cubic Y4CaBaO8 (F-43m, #216) was studied in SCAN0 (remark: doubtful: it includes the strain energy of another functional's geometry), where its BaY2O4–CaY2O4 mixing energy (Fd-3m endmembers as reference) equals 11.05 meV atom⁻¹.
Within LDA, Cu substituting for Zn (site 5 of 5) in MgZn7SSe7 (Cm) (7.14% Cu) is found to have a calculated widest band gap in the vicinity of the Fermi level of 1.105 eV and a calculated HOMO-LUMO gap of 0.000 eV.
Within HSE, the neutral Ca vacancy (site 1 of 3) in tetragonal Au4Ca3Sr (P4/mmm, #123) (supercell of 32 atoms) is found to have a DOS near EF (about ±0.4 eV) of 0.533 states/eV per atom.
Within LDA, Ru substituting for Ti in BaTiO3 (Amm2) (1 in 6) (remark: doubtful: it includes the strain energy of another functional's geometry) is found to have a substitutional energy of 6.6 eV.
Neutral antisite S on the Se sublattice in orthorhombic Mo3TiS6Se2 (Pmm2, #25) (supercell of 24 atoms) was studied in r2SCAN+D3(BJ), where its average nearest-neighbor outward relaxation at the defect site equals -0.026 Å and its maximum host-atom displacement equals 0.030 Å.
A slab cut parallel to the (110) plane of CuPt2Co (around 8 angstroms thick, outermost cobalt swapped out for aluminum) was studied in GGA-PBEsol, where its vacuum work function equals 5.1 eV.
orthorhombic Zn2CdS3 (100) (Imm2, #44) (9.7 Å thick film) was studied in HSE, where its specific surface energy equals 0.4 J/m^2.
Within r²SCAN, Mn substituting for Fe in BaFe2Al9 (P6/mmm) (1 in 4) is found to have a DOS near EF (about ±0.4 eV) of 0.399 states/eV per atom, a spin polarization around the Fermi energy of -38.48 %, a total spin magnetic moment of the cell of 4.351 μB and a maximum site-projected spin moment of 2.268 μB.
Mn substituting for Ni (site 1 of 2) in hexagonal Ni6PdFe (P-6m2, #187) (substitution level 1/18) was studied in r²SCAN, where its cell length a equals 5.056 Å, its c equals 4.114 Å, its ⟨d⟩ from the doped site to its 12 NNs equals 2.550 Å and its ΔV/V (per-atom volumes) equals 1.162 %.
Within r²SCAN, a slab cut parallel to the (0001) plane of Ru3Nb (around 9 angstroms thick, outermost ruthenium swapped out for copper) is found to have a DOS near EF (about ±0.2 eV) of 0.664 states/eV per atom.
Within rVV10, monoclinic YHSe2 (P21/m, #11) is found to have a formation energy from the elements of -1.2 eV per atom.
monoclinic Ga4Ba3Si2 (110) (C2/m, #12) (8.1 Å thick film) was studied in GGA-PBEsol (remark: doubtful: the average over energy may be far from the value at the Fermi level itself, and can even change the other way), where its DOS near EF (about ±0.2 eV) equals 0.663 states/eV per atom.
orthorhombic Ga2NiY (Cmcm, #63) was studied in PET-OMat-S (machine-learned potential), where its formation energy from the elements equals -0.6 eV per atom.
The neutral W vacancy (next to 4 Ge and 6 Si) in tetragonal Mo2W2GeSi7 (P4mm, #99) (48-site supercell, all Δμ = 0 relative to the elemental phases) was studied in HSE (remark: doubtful: it includes the strain energy of another functional's geometry), where its defect formation enthalpy ΔHf equals 3.5 eV.
The neutral Ti vacancy (next to 12 Fe, 1 Pt and 3 Ti) in trigonal PtFe8Ti3 (P3m1, #156) (36-site supercell, all Δμ = 0 relative to the elemental phases) was studied in r2SCAN+rVV10 (remark: doubtful: it includes the strain energy of another functional's geometry), where its defect formation enthalpy ΔHf equals 4.1 eV.
The (100) surface of PtPd3Ni4 (I4/mmm) (3.8 Å film) was studied in r²SCAN, where its avg. NN distance rNN equals 2.507 Å, its separation of the film's two opposite outermost atomic planes equals 2.507 Å and its min. internuclear distance equals 2.472 Å.
Within HSE, the neutral Cu vacancy in tetragonal CuAgHf2 (P4mm, #99) (32-site supercell, all Δμ = 0 relative to the elemental phases) (remark: doubtful: it includes the strain energy of another functional's geometry) is found to have a defect formation enthalpy ΔHf of 1.1 eV.
Within HSE, tetragonal Sn2Ru2Mg (P4/mbm, #127) is found to have a DOS near EF (about ±0.2 eV) of 0.299 states/eV per atom.
Within r2SCAN+SOC, Ta substituting for Nb (site 3 of 4) in monoclinic Pd3IrNb4Si4 (Pm, #6) (substitution level 1/8) (remark: doubtful: it includes the strain energy of another functional's geometry) is found to have a substitutional energy of 0.2 eV.
Within PET-OMat-S (machine-learned potential), the (100) surface of Co3NiCu3 (I4mm) (3.7 Å film) is found to have a specific surface energy of 2.1 J/m^2.
Within GGA-PBEsol, hexagonal MnHf3Sc3TeSe (P-6, #174) is found to have a Sc3Hf3MnTe2–Sc3Hf3MnSe2 mixing energy (P-62m endmembers as reference) of 4.719 meV atom⁻¹.
Neutral antisite Al on the Mo sublattice in rhombohedral Al2Mo3W3 (R32, #155) (32-site supercell, all Δμ = 0 relative to the elemental phases) was studied in HSE (remark: doubtful: it includes the strain energy of another functional's geometry), where its defect formation enthalpy ΔHf equals 1.1 eV.
Within GGA-PBEsol, Si substituting for Ga (site 1 of 2) in In3GaO6 (R-3) (1 in 4) (remark: doubtful) is found to have a substitutional energy of -1.8 eV.
The (101) surface of RuCuAl4 (P4/mmm) (6.7 Å film) was studied in LDA (remark: doubtful: it includes the strain energy of another functional's geometry), where its specific surface energy equals 1.4 J/m^2.
The neutral H interstitial in cubic antiperovskite rubidium auride oxide (supercell of 40 atoms) was studied in GGA-PBEsol (remark: doubtful), where its total spin magnetic moment of the cell equals 1 μB.
trigonal TlBaAs (11-20) (P3m1, #156) (6.9 Å thick film) was studied in r²SCAN, where its calculated E_gap equals 0.9 eV.
Ge substituting for Ga (site 1 of 2) in ScGa3Al2N6 (P-4m2) (1 in 12) was studied in HSE, where its calculated widest band gap in the vicinity of the Fermi level equals 3.298 eV and its calculated HOMO-LUMO gap equals 0.000 eV.
Within HSE, trigonal Cu2LaP2 (10-11) (P-3m1, #164) (12.1 Å thick film) is found to have a vacuum work function of 4.2 eV.
Within GGA-PBEsol, monoclinic IrK2O4 (C2/m, #12) is found to have a DOS near EF (about ±0.4 eV) of 0.485 states/eV per atom and a spin polarization around the Fermi energy of 46.46 %.
monoclinic SiGe (P21/m, #11) was studied in HSE, where its calculated widest band gap in the vicinity of the Fermi level equals 0.974 eV and its calculated HOMO-LUMO gap equals 0.974 eV. Measurements on Si0.5Ge0.5 (alloy, amorphous) find an optical gap of 1.43 eV (film, hydrogenated a-Si,Ge:H, about 50 at.% Ge, magnetron sputtered, Tauc plot).
Within v2-sregTM, the (010) face of orthorhombic strontium trisulfide (SrS3) (Aea2, #41) (16.1 Å thick film) is found to have an electron affinity (EA) of 3.6 eV.
orthorhombic NiTaB (001) (Cmcm, #63) (6.1 Å thick film) was studied in r²SCAN, where its specific surface energy equals 3.3 J/m^2.